1. Co6 Sc4 Ta1 Ti1 [I4/mmm]: r²SCAN (remark: doubtful) elastic constant C13 71.09 GPa, elastic constant C33 230.8 GPa, elastic constant C44 72.82 GPa, largest spin moment on one atom 1.248 μB, Poisson's ratio (Hill average) 0.249, longitudinal speed of sound in a polycrystal 5.709 km/s
2. Ag1 Mn2 Sc3 [P4/mmm]: r²SCAN (remark: doubtful: it relaxed to a cell whose proportions differ from the given one's by over 8%) elastic constant C13 56.14 GPa, elastic constant C33 95.67 GPa, elastic constant C44 43.52 GPa, largest spin moment on one atom 3.950 μB, Poisson's ratio (Hill average) 0.303, longitudinal speed of sound in a polycrystal 4.669 km/s
3. K1 P2 Tl1 Zn2 [P-3m1]: r²SCAN elastic constant C13 15.85 GPa, elastic constant C33 54.57 GPa, elastic constant C44 19.36 GPa, Poisson's ratio (Hill average) 0.232, longitudinal speed of sound in a polycrystal 4.079 km/s, transverse speed of sound in a polycrystal 2.409 km/s
4. Bi1 Li2 O6 Ta1 [R3]: PBEsol elastic constant C13 78.43 GPa, elastic constant C33 228.1 GPa, elastic constant C44 94.81 GPa, median energy of the optical transitions 5.474 eV, Poisson's ratio (Hill average) 0.219, longitudinal speed of sound in a polycrystal 5.505 km/s